Calculations on ScMg3Pd12 (P4/mmm) with r²SCAN yield a permittivity at 633 nm (ε1) of 0.32 and a permittivity at 633 nm (ε2) of 19.
With r²SCAN, we obtain for La2Al17 (R-3m) a permittivity at 633 nm (ε1) of -37 and a permittivity at 633 nm (ε2) of 33.
With r²SCAN, we obtain for Fe6CN (R-3) a permittivity at 633 nm (ε1) of 2.1 and a permittivity at 633 nm (ε2) of 24.
Calculations on Y2Ir3AuGe4 (P-4m2) with r²SCAN yield a permittivity at 633 nm (ε1) of -4.6 and a permittivity at 633 nm (ε2) of 10.
With r²SCAN+rVV10, we obtain for Hf2Te3 (C2/m) a permittivity at 633 nm (ε1) of 5.8 and a permittivity at 633 nm (ε2) of 11.
Calculations on BiNiTe (Pmn21) with r²SCAN yield a permittivity at 633 nm (ε1) of 0.63 and a permittivity at 633 nm (ε2) of 26.
With r²SCAN, we obtain for Ba2Pt2Zn (Immm) a permittivity at 633 nm (ε1) of 2.4 and a permittivity at 633 nm (ε2) of 12.
Calculations on Cu5Au6Sb (P2/m) with r²SCAN yield a permittivity at 633 nm (ε1) of -13 and a permittivity at 633 nm (ε2) of 13.
Calculations on TiNiPdCu (I-4m2) with r²SCAN yield a permittivity at 633 nm (ε1) of 5.4 and a permittivity at 633 nm (ε2) of 29.
With r²SCAN, we obtain for Zr6RhP2 (P-62m) a permittivity at 633 nm (ε1) of -1.8 and a permittivity at 633 nm (ε2) of 23.
Calculations on Na3Hg2 (P42/mnm) with r²SCAN yield a permittivity at 633 nm (ε1) of -10 and a permittivity at 633 nm (ε2) of 3.6.
Calculations on Dy6FeSb2 (P-62m) with r²SCAN+rVV10 yield a permittivity at 633 nm (ε1) of 0.91 and a permittivity at 633 nm (ε2) of 13.
Calculations on La2PdPt (P21/m) with r²SCAN yield a permittivity at 633 nm (ε1) of 0.37 and a permittivity at 633 nm (ε2) of 15.
Calculations on TiRhPtZn (I-4m2) with r²SCAN yield a permittivity at 633 nm (ε1) of 9.0 and a permittivity at 633 nm (ε2) of 29.
Calculations on YAuAl4Ge2 (R-3m) with r²SCAN yield a permittivity at 633 nm (ε1) of 15 and a permittivity at 633 nm (ε2) of 16.
Calculations on TiTe (P-6m2) with r²SCAN yield a permittivity at 633 nm (ε1) of 9.1 and a permittivity at 633 nm (ε2) of 18.
With r²SCAN, we obtain for YNbRu2 (Fm-3m) a permittivity at 633 nm (ε1) of 0.99 and a permittivity at 633 nm (ε2) of 23.
With r²SCAN, we obtain for WFeAl (I4mm) a permittivity at 633 nm (ε1) of 10 and a permittivity at 633 nm (ε2) of 24.
Calculations on Ti3GaC (C2/m) with r²SCAN yield a permittivity at 633 nm (ε1) of 6.0 and a permittivity at 633 nm (ε2) of 17.
Calculations on Ta2BS (P63/mmc) with r²SCAN yield a permittivity at 633 nm (ε1) of -2.7 and a permittivity at 633 nm (ε2) of 13.
With r²SCAN, we obtain for YPtSn4 (Cmcm) a permittivity at 633 nm (ε1) of -6.7 and a permittivity at 633 nm (ε2) of 29.
With r²SCAN, we obtain for Sc2RuIn (P4/mmm) a permittivity at 633 nm (ε1) of 1.5 and a permittivity at 633 nm (ε2) of 22.
With r²SCAN, we obtain for Ag2Bi (Fd-3m) a permittivity at 633 nm (ε1) of -8.8 and a permittivity at 633 nm (ε2) of 31.
With r²SCAN, we obtain for Sc3Ni2Cu (P4/mmm) a permittivity at 633 nm (ε1) of -0.96 and a permittivity at 633 nm (ε2) of 5.9.
Calculations on Sc4NiC2Bi (P-6m2) with r²SCAN yield a permittivity at 633 nm (ε1) of 7.0 and a permittivity at 633 nm (ε2) of 16.
With r²SCAN, we obtain for Zr5Al11 (P4mm) a permittivity at 633 nm (ε1) of 3.9 and a permittivity at 633 nm (ε2) of 27.
With r²SCAN, we obtain for Sc2MgPd3 (P-3m1) a permittivity at 633 nm (ε1) of -4.3 and a permittivity at 633 nm (ε2) of 4.5.
With r²SCAN, we obtain for Sr4Ag2In (R-3m) a permittivity at 633 nm (ε1) of -8.3 and a permittivity at 633 nm (ε2) of 6.5.
With r²SCAN, we obtain for BaMg4Zn (Pmma) a permittivity at 633 nm (ε1) of -13 and a permittivity at 633 nm (ε2) of 23.
Calculations on ScTiFe2 (P4/mmm) with r²SCAN yield a permittivity at 633 nm (ε1) of 0.45 and a permittivity at 633 nm (ε2) of 18.
Calculations on Ba2Au5Zn5 (Amm2) with r²SCAN yield a permittivity at 633 nm (ε1) of -8.8 and a permittivity at 633 nm (ε2) of 16.
Calculations on BaRhIn3 (Cmmm) with r²SCAN yield a permittivity at 633 nm (ε1) of -2.5 and a permittivity at 633 nm (ε2) of 15.